formula, space group, functional, size of the largest magnetic moment inside any vanadium atomic sphere [μ_B]
SrZnV(PO4)2, P-1, HSE06, 2.23